Computed values

rev-vdW-DF2 run on Q³ α-cristobalite SiO2(101) surface (4.9 SiOH nm⁻²), band of the O-H stretch of OH bonded to Si (the higher in wavenumber of 2 such; one mode per cell) at the reacting site after the step O-SiMe3* + Al2Me6 → O-Al2Me5* + SiMe4 (earlier: SiMe3(NMe2) binds at O-H and loses NMe2 as HNMe2), 1.6 nm² surface cell (remark: such values missed their lab check in r2SCAN+rVV10; the product may have lower forms) finished: wave number (harmonic) = 3713 cm-1